DFT results

| crystal | space group | system | method | result |
|---|---|---|---|---|
| Ag₈Pb | I4/mmm, no. 139 | - | PBEsol | polycrystalline shear modulus in the Voigt-Reuss-Hill approximation 26.36 GPa; Young's modulus (Voigt–Reuss–Hill average) 72.86 GPa; elastic modulus C11 143.3 GPa; elastic modulus C12 71.27 GPa; elastic modulus C13 92.93 GPa; elastic modulus C33 125.1 GPa |
| Ba₃Mn₂FeO₉ | P3m1, no. 156 | +0.75% biaxial strain in the (0001) plane | r2SCAN | strain perpendicular to the (0001) plane -0.183 % |
| MgHgTe₂ | Pmn2₁, no. 31 | -1.5% uniaxial strain along [010] | TPSSh | calculated energy gap 1.28 eV |
| BaCu₄Se₃ | Cmcm, no. 63 | -1.5% biaxial strain in the (100) plane | r2SCAN | strain energy 3.357 meV per atom; ⟨σ_∥⟩ (tension positive) -1.651 GPa |